At the r2SCANh level, Nb6SrO16 in Cm shows a volume of 12.9 Å³ per atom. At the DFT-r2SCAN level, AuLa2 in Pnma shows a shear modulus of 14 GPa and a tensile modulus of 39 GPa. According to DD-r2SCANH with spin-orbit coupling, Ag4SeO4Te in P213 has a calculated band gap of 1.60 eV. According to HSE06+D3, SnAs4S7 in P-3m1 has a volume of 19.8 Å³ per atom.